Calculated properties

| Formula | Symmetry | Functional | Cell volume per atom [Å³/atom] |
|---|---|---|---|
| Ti2CrFe4Be | No. 123 | PBEsol | 11 |
| Mn3As2 | No. 224 | r²SCAN | 20 |